1. unsupported (11-20) nanosheet of 10 cation layers taken from the wurtzite polymorph of GaN (P6_3mc), with 3 H2O taken up on each face per 29 Å² cell: r2SCAN+rVV10 (remark: not checked against measurements; some molecules are loosely bound and turn easily; sensitive to the arrangement of H) mean bond length of NH bound to 3 cations (at the face with the higher vacuum level) 1.95 Å, mean Bader charge of NH bound to 3 cations (at the face with the higher vacuum level) -1.05 e, mean Bader charge of NH3 bound to no cations (at the face with the higher vacuum level) 0.05 e, mean bond length of O bound to 3 cations (at the face with the higher vacuum level) 1.89 Å, mean Bader charge of O bound to 3 cations (at the face with the higher vacuum level) -1.31 e, mean bond length of OH bound to 1 cation (at the face with the higher vacuum level) 1.81 Å